DFT results

| formula | space group | functional | remark | formation energy per atom [eV per atom] | measured |
|---|---|---|---|---|---|
| LiPbBr3 | No. 221 | SevenNet-l3i5 (machine-learned potential) | - | -0.93 | - |
| Hg4SSeTe2 | Pm | DFT (PBE) | - | -0.14 | - |
| Ta2NbMoCo8 | P3m1 | DFT (PBEsol) | doubtful: it includes the strain energy of another functional's geometry | -0.16 | - |
| LuAl3O6 | No. 146 | DFT (PBE) | - | -3.01 | - |
| MnZrO3 | No. 148 | WC | doubtful: it includes the strain energy of another functional's geometry | -2.70 | - |
| InN | - | PET-OMat-S (machine-learned potential) | - | 0.03 | formation enthalpy = -21 kJ/mol (wurtzite, 298 K) |
| HfZr2NbO8 | No. 82 | MACE-MPA-0 (machine-learned potential) | - | -3.30 | - |
| Ga4TeSeS2 | P3m1 | r2SCAN+D3(BJ) | doubtful: it includes the strain energy of another functional's geometry | -0.64 | - |